Calculated properties

low-cristobalite SiO2(101) carrying 4.9 single (Q³) SiOH groups per 100 Å², reaction O-H* + SiHMe3 → O-SiMe3* + H2 (first ligand exchange), simulation cell of area 1.63 nm² by transition-state theory on HSE06-D3(BJ)//r2SCAN+rVV10 with a CCSD(T) cluster correction (remark: r2SCAN+rVV10 missed its lab check on barriers) => common logarithm of the reaction rate in s⁻¹ per open site under 1 Torr of reactant gas at 100 °C -17.1, common logarithm of the reaction rate in s⁻¹ per open site under 1 Torr of reactant gas at 200 °C -13.3, common logarithm of the reaction rate in s⁻¹ per open site under 1 Torr of reactant gas at 300 °C -10.7, common logarithm of the reaction rate in s⁻¹ per open site under 1 Torr of reactant gas at 400 °C -8.9, base-10 log of the elementary-step rate constant, in s⁻¹, from the adsorbed initial state at 100 °C -11.4, base-10 log of the elementary-step rate constant, in s⁻¹, from the adsorbed initial state at 200 °C -6.5
clean InSb(110) surface, reaction Si2H6(g) → SiH3* + SiH3* (dissociative adsorption; SiH3 goes to the In atom and SiH3 to the Sb atom) at two bonded surface atoms (bare In and bare Sb), surface supercell of 1.80 nm² by transition-state theory on rev-vdW-DF2//r2SCAN+rVV10 (remark: r2SCAN+rVV10 missed its lab check on barriers) => common logarithm of the barrier-crossing frequency per free site, in s⁻¹, from the gas at 1 Torr and 300 °C -8.0, common logarithm of the barrier-crossing frequency per free site, in s⁻¹, from the gas at 1 Torr and 400 °C -6.4, common logarithm of the barrier-crossing frequency per free site, in s⁻¹, from the gas at 1 Torr and 500 °C -5.2, log10[k(300 °C)/s⁻¹], starting from the adsorbed state -1.0, log10[k(400 °C)/s⁻¹], starting from the adsorbed state 1.0, log10[k(500 °C)/s⁻¹], starting from the adsorbed state 2.5
β-Si3N4(0001) with 6.0 F and 6.0 NH per nm², ligand transfer F* + SiCl(CH3)3 → Cl* + SiF(CH3)3, which hands Cl to a top Si atom (originally bonded to 3 N and 1 F), 1.50 nm² cell by transition-state theory on r2SCAN+rVV10 (remark: this method missed its lab check on barriers) => log10 of the gas-surface reaction rate per open site in s⁻¹ at 1 Torr and 150 °C, gas phase as the initial state -25.1, log10 of the gas-surface reaction rate per open site in s⁻¹ at 1 Torr and 250 °C, gas phase as the initial state -20.3, log10 of the gas-surface reaction rate per open site in s⁻¹ at 1 Torr and 350 °C, gas phase as the initial state -17.1, log10 of the kinetic constant in s⁻¹ for the adsorbed molecule passing over the barrier at 150 °C -18.3, log10 of the kinetic constant in s⁻¹ for the adsorbed molecule passing over the barrier at 250 °C -12.7, log10 of the kinetic constant in s⁻¹ for the adsorbed molecule passing over the barrier at 350 °C -8.9
a-Si2N2O (1.7 NH2 nm⁻², 3.4 OH nm⁻², 3.4 NH nm⁻²), etch step (*N)(*O)2Si(NH2) + HF(g) → (*O)2SiF(NH2) + *NH (HF breaking the Si-N back bond), Si center, neighbors before reaction O (1.63 Å), O (1.64 Å), N (1.71 Å) and N (1.72 Å), scission of the 1.72 Å bond, 1.18 nm² cell by transition-state theory on RPBE//r2SCAN+rVV10 (remark: r2SCAN+rVV10 missed its lab check on barriers; a lower path may exist; its edge-sharing tetrahedra may be unusually reactive; one patch of a glass that a learned potential made; one site of one small amorphous model; the surface is metastable, as it has a lower form) => log10 of the elementary-step rate per free surface site in s⁻¹ from the gas at p = 1 Torr and T = 250 °C -5.4, log10 of the elementary-step rate per free surface site in s⁻¹ from the gas at p = 1 Torr and T = 600 °C -2.3, log base 10 of the per-second reaction rate constant of the adsorbed species at 25 °C -10.1, log base 10 of the per-second reaction rate constant of the adsorbed species at 250 °C -0.2, log base 10 of the per-second reaction rate constant of the adsorbed species at 600 °C 5.2